r2SCAN with spin–orbit coupling predicts that FeRh₄Zn₂Ga in P4/mmm has a magnetocrystalline anisotropy coefficient of -0.60 MJ/m³, an anisotropy energy E_ani of -0.40 meV per magnetic atom and a magnetic polarization J (spin only) of 0.51 T. r2SCAN meta-GGA predicts that Pb2Eu2O7 in Fd-3m has a me* of 5.60 m_0.